{"compound": "ordered AgI0.25Br0.75", "space_group": "Pm-3m, no. 221", "method": "vdW-DF2", "maximum phonon frequency at Γ (simulation cell) [cm-1]": 107.8, "formation energy referenced to the Fm-3m phases of AgBr and AgI [meV per atom]": 6.136}
{"compound": "InAlPSb", "space_group": "Pmm2, no. 25", "method": "DFT (PBE)", "maximum phonon frequency at Γ (simulation cell) [cm-1]": 382.3}
{"compound": "Zn6Se3TeS2", "space_group": "P2, no. 3", "method": "r2SCAN meta-GGA", "maximum phonon frequency at Γ (simulation cell) [cm-1]": 286.2, "formation energy referenced to the P2 phases of Zn2SeTe and Zn2SeS [meV per atom]": 15.27}
{"compound": "Cu8O2SeS", "space_group": "F-43m, no. 216", "method": "DFT (PBEsol)", "maximum phonon frequency at Γ (simulation cell) [cm-1]": 641.2, "hole eff. mass (directional harmonic avg.) [m_0]": 0.381}
{"compound": "Y3InAlN5", "space_group": "Imm2, no. 44", "method": "SevenNet-l3i5 (machine-learned potential)", "maximum phonon frequency at Γ (simulation cell) [cm-1]": 624.1}
{"compound": "Cs5Rb6NaO12", "space_group": "Pmm2", "method": "MACE-MPA-0 (machine-learned potential)", "maximum phonon frequency at Γ (simulation cell) [cm-1]": 773.1}
{"compound": "B1 CsF", "method": "DFT (PBEsol)", "maximum phonon frequency at Γ (simulation cell) [cm-1]": 128.6}
{"compound": "Ca2SeO", "space_group": "P4/mmm, no. 123", "method": "DFT (PBEsol)", "maximum phonon frequency at Γ (simulation cell) [cm-1]": 327.8}